compound & symmetry & system & functional & remark & result \\
\hline
am-Ta$_{2}$O$_{5}$ with a surface OH concentration of 4.7 per nm² & - & Hf atom (in C8H26HfN4; bonded to 4 N, and to 2 O of the surface) of reacted Hf(NMe2)4 (turned into C8H26HfN4 (with H2 from the slab, on O)), θ = 0.79 nm⁻² & HSE06 ΔSCF on r²SCAN+rVV10 geometries & its lab check passed, but had no case like this; one small patch, and a learned potential made the glass; the surface is metastable, as it has a lower form; its calibration, in a metal, may not carry over; other products may be lower; less sure for a transition metal in a compound & Hf 4f7/2 core-level binding energy (CLBE, from the surface's pre-adsorption vacuum level, aligned to one measured peak) 21.03 eV \\
solid B3S3Br3 (SMILES BrB1SB(Br)SB(Br)S1) & - & P21/c molecular crystal with 4 formula units in the primitive unit cell & PBE0-D4//rev-vdW-DF2 & the same calculation in rev-vdW-DF2 missed its lab check on differences between like compounds & electronic energy change on sublimation (no vibrational terms) 102.4 kJ mol⁻¹; Δ$_{sub}$H at 298 K 97.8 kJ mol⁻¹; D4 dispersion correction to the static sublimation energy 117.5 kJ mol⁻¹ \\
V_Ga near the interface of an Al$_{2}$O$_{3}$ layer on the As-terminated In$_{0.5}$Ga$_{0.5}$As(001) surface & - & interface 2 (lower, As-terminated In$_{0.5}$Ga$_{0.5}$As (001) vs Al$_{2}$O$_{3}$), 5.4 Å into In$_{0.5}$Ga$_{0.5}$As, site with 4 As bonds & TASK & one site in one model; shallow levels aren't counted; the defect moves or rebonds away from this site; includes a wider rearrangement of the stack & equilibrium trap charge state with the Fermi level at E$_{v}$ of In$_{0.5}$Ga$_{0.5}$As 1 e; stable charge state at the CBM of In$_{0.5}$Ga$_{0.5}$As -3 e \\
dissociation of [Sr(C$_{5}$H$_{7}$O$_{2}$)(H$_{2}$O)$_{6}$]⁺ into [Sr(C$_{5}$H$_{7}$O$_{2}$)(OH)(H$_{2}$O)$_{5}$] and H⁺ in aqueous solution & - & ligand, in any protonation state: acetylacetonate & ωB97M-V/SMD//B3LYP-D4 with no outer waters and a literature proton hydration energy & this method missed its lab check; the method's mean absolute error on like measurements is 4.1 log units & pK_a at 25 °C 16.7; ΔG°_rxn(25 °C) 95.6 kJ mol⁻¹ \\
cubic RhAl (rhodium aluminide) & Pm-3m & indium diffusion via vacancies, substitutional on the Al site, paired with V_Al & PBEsol on r²SCAN geometries & the same calculation in r2SCAN missed its lab check & extrinsic diffusion activation energy (fixed vacancy concentration) 2.02 eV \\
hydrogen interstitial near the heterointerface of an amorphous Y$_{2}$O$_{3}$ film on amorphous SiO$_{2}$ & - & distance to interface 1 = 1.3 Å, in a-SiO$_{2}$, CN(O) = 1 at q = +1, CN(Si) = 1 at q = -1 & HISS & one site in one model; a metastable level in HSE06; includes a wider rearrangement of the stack; not converged with the cell's size; the same calculation in HSE06 missed its lab check & thermodynamic charge-state transition energy (0/-1) measured from the valence band top of amorphous Y$_{2}$O$_{3}$ 1.31 eV \\
amorphous ternary oxide containing indium and zinc in a mole ratio of 2 to 1 & - & In atom (bonded to 6 O at 2.10 to 2.28 Å), quenched sample no. 4, free of defects & HSE06 on r²SCAN geometries & such values missed their lab check, which had only other elements; a learned potential made the glass & QCC C_Q for In-115 -173 MHz \\
diamond (carbon) & - & aluminum–beryllium defect pair ($\mathrm{Al_{C}}$–$\mathrm{Be_{C}}$), charge +1, spin 1, about C3v symmetry, nucleus: Al with 1 Be at 1.94 Å and 6 C at 1.96 to 2.14 Å, part of the defect, 1.96 Å from the atom with the most spin & DD-PBE0 on HSE06 geometries & - & ²⁷Al nuclear quadrupole coupling constant (NQCC) -6.80 MHz; local spin population from Voronoi analysis 0.090 electrons \\
amorphous ternary oxide containing indium and zinc in a mole ratio of 1 to 2 & - & Zn atom (bonded to 3 O; to 4 O without the defect; 2.22 Å from the defect) at interstitial H (charge -1; as a hydroxyl; nearest metals Zn at 2.2 Å, Zn at 2.4 Å, Zn at 2.5 Å, Zn at 2.5 Å and Zn at 2.6 Å) & LAK on r²SCAN geometries & such values missed their lab check; a learned potential made the glass; it may ionize in a larger cell; metals trap two of the electrons, and in HSE06 such forms are almost never as stable as charge +1; includes a lasting rearrangement of the glass & ⁶⁷Zn quadrupole coupling C_Q (eQV_zz/h) 47.3 MHz \\
intermediate of the gas-phase protolysis Pt(MeCp)(CH3)2I + HI → Pt(MeCp)(CH3)I2 + CH4 & - & spin multiplicity 1, reacting bonds limited to the existing Pt-C and the new H-C & r²SCAN-D4//ωB97X-D3(BJ) & not checked against measurements & enthalpy change from the free reactants at 298 K 81.3 kJ mol⁻¹ \\
amorphous In-Ga-Zn oxide (In:Ga:Zn = 1:3:6) & - & Zn atom (bonded to 4 O at 1.90 to 2.07 Å), defect-free, quenched sample 6 & DFT (r2SCAN) & such values missed their lab check; a learned potential made the glass & ⁶⁷Zn quadrupole coupling C_Q (eQV_zz/h) -22.3 MHz; EFG asymmetry parameter η 0.67 \\
amorphous ternary oxide containing indium and gallium in a mole ratio of 1 to 1 & - & O atom (bonded to 3 Ga; 3.95 Å from the defect) at interstitial H (charge +1; as a hydroxyl; nearest metals Ga at 2.4 Å, Ga at 2.4 Å, In at 2.8 Å, In at 2.9 Å and Ga at 3.0 Å) & LAK on r²SCAN geometries & such values missed their lab check; a learned potential made the glass; includes a lasting rearrangement of the glass & electric quadrupole coupling constant C_Q of the O-17 nucleus 4.72 MHz \\
an O vacancy with added NH near the interface of orthorhombic HfO2(100) on amorphous SiO2 & - & 0.3 Å into the orthorhombic HfO2 from interface 1 & DFT (r2SCAN) & one site in one model; not checked against measurements & binding energy of NH at the defect relative to a free NH radical (positive if bound), same charge 0 before and after 6.38 eV; binding energy (positive if bound) relative to a free NH radical (Fermi level at mid-gap of orthorhombic HfO2) 5.37 eV; binding energy (positive if bound) relative to a free NH radical (Fermi level at the CBM of orthorhombic HfO2) 5.13 eV \\
monoclinic zirconium(IV) oxide & P2$_{1}$/c & nitrogen–niobium defect pair ($\mathrm{N_{O}}$–$\mathrm{Nb_{Zr}}$), charge +1, spin 1/2, on the O site with 3 Zr at a mean 2.09 Å, about C1 symmetry, nucleus: Nb with 6 O at 1.91 to 2.23 Å and 1 N at 2.02 Å, part of the defect, 2.02 Å from the atom with the most spin & DD-PBE0 on HSE06 geometries & not checked against measurements; this charge is never the stable one; the sign means little, as η is near 1 & eQV_zz/h of the ⁹³Nb nucleus 55.3 MHz \\
[Ti(C$_{6}$H$_{4}$O$_{2}$)(H$_{2}$O)$_{4}$]⁺ dissolved in water & - & octahedral, doublet, ligand bound by 2 phenolic O; ligand, in any protonation state: catecholate & ωB97M-V/SMD//B3LYP-D4 with no outer waters & - & q$_{IAO}$(Ti) 1.41 e; q(catecholate), IAO -1.17 e; mean IAO charge of the aqua ligands 0.19 e; maximum hydrogen IAO charge 0.444 e; spin population on Ti 0.98 \\
MgZnSe2 & P-4m2 & Sb on Se's site, an ordered alloy, with the pure elements as reservoirs & hybrid DFT (HSE06) & not checked against measurements & formation energy (charge -1, Fermi level at VBM) 4.83 eV \\